Calculated properties

ωB97M(2)//PBE0-D3(BJ) run on the gas-phase reaction Zr(NEt2)4 → ZrH(NEt2)3 + EtN=CHMe (remark: not checked against measurements) finished: ΔH(298 K) of reaction = 163.1 kJ mol⁻¹
CCSD(T)//PBE0-D3(BJ) run on gas-phase reaction CH3NC(CH3)NCH2 → CH3C(N)NCH2 + CH3 (remark: not checked against measurements) finished: enthalpy change for the reaction at 298 K = 312.6 kJ mol⁻¹